Computed values

| crystal | case | theory | remark | H(298 K) − ΣH(free reactants, 298 K) [kJ mol⁻¹] |
|---|---|---|---|---|
| ligand-transfer intermediate in the gas-phase reaction WF6 + TiCl4 → WClF5 + TiCl3F | S = 0, new bonds formed and old bonds not yet broken | ωB97M-V//ωB97X-D3(BJ) | not checked against measurements | 52.1 |
| post-reaction complex of the gas-phase protolysis GaF3 + HI → GaF2I + HF | in the singlet electronic state | ωB97M-V//ωB97X-D3(BJ) | not checked against measurements | -96.4 |
| the product complex of the gas-phase reaction Si(OCH3)3(CH2CH2CH3) + Si(OH)(OSiH3)3 → Si(OCH3)2(CH2CH2CH3)(OSi(OSiH3)3) + CH3OH | singlet; second reactant: a molecular model of a lone silanol; surface modeled: silica | PW6B95-D3(BJ)//ωB97X-D3(BJ) | not checked against measurements | -71.7 |
| entrance-channel complex of the gas-phase HfI4 + c-(OSiH2OSiH2) → Hf(OSiH2OSiH2I)I3 reaction | singlet; second reactant: a molecular model of a siloxane ring of two Si; surface modeled: silica | ωB97M-V//ωB97X-D3(BJ) | not checked against measurements | -91.4 |
| the product complex of the gas-phase ligand exchange MoO2Cl2 + SiH(CH3)3 → MoH(O)2Cl + SiCl(CH3)3 | singlet | PW6B95-D3(BJ)//ωB97X-D3(BJ) | not checked against measurements | -10.4 |
| entrance-channel complex of the gas-phase MoO2Cl2 + AlH3 → MoH(O)2Cl + AlH2Cl exchange reaction | in the singlet electronic state | PBE0-D3(BJ)//ωB97X-D3(BJ) | not checked against measurements | -117.2 |
| the product complex of the gas-phase ligand exchange WCl5 + AlI3 → WCl4I + AlClI2 | doublet | r2SCAN-D4//ωB97X-D3(BJ) | not checked against measurements; strong spin-orbit coupling is left out | -109.3 |
| the reactant complex of the gas-phase reaction CH3CH2OH + Si(NH2)4 → NH3 + Si(NH2)3(OCH2CH3) | singlet; second reactant: a molecular model of an amino group; surface modeled: silicon nitride | PW6B95-D3(BJ)//ωB97X-D3(BJ) | not checked against measurements | -27.2 |
| the reactant complex of the gas-phase ligand exchange RhCl(CO)2 + AlH3 → RhH(CO)2 + AlH2Cl | singlet | PW6B95-D3(BJ)//ωB97X-D3(BJ) | not checked against measurements | -149.1 |
| intermediate of the gas-phase reaction SiCl(CH3)3 + Si(NH2)(OSiH3)3 → Si(CH3)3(NHSi(OSiH3)3) + HCl | singlet, whose only reacting bonds are the old H-N and the new Si-N; second reactant: a molecular model of an amino group on oxide; surface modeled: silicon oxynitride | ωB97M-V//ωB97X-D3(BJ) | not checked against measurements | 17.2 |
| the reactant complex of the gas-phase reaction Ru(chd)(CO)2 + SiH3OH → RuH(OSiH3)(chd)(CO)2 | singlet; second reactant: a molecular model of a lone silanol, in its smallest model; surface modeled: silica; chd: 1,3-cyclohexadiene | PBE0-D3(BJ)//ωB97X-D3(BJ) | not checked against measurements | -116.2 |
| reactant complex of the gas-phase abstraction Ru(cymene)(tmm) + OH → Ru(cyclo[C(C(CH3)2)CHCHC(CH3)CHCH])(tmm) + H2O | doublet; cymene: p-cymene, tmm: trimethylenemethane | ωB97M-V//ωB97X-D3(BJ) | not checked against measurements | -140.6 |